Simulation summary

1. NbW2Al (space group Fm-3m): SevenNet-l3i5 (machine-learned potential) lowest zone-center optical phonon frequency (negative if imaginary) 131.6 cm^-1
2. In2GaP3 (space group Imm2), uniaxial strain ∥ [001]: -0.8%: DFT (r2SCAN) lowest zone-center optical phonon frequency (negative if imaginary) 71.32 cm^-1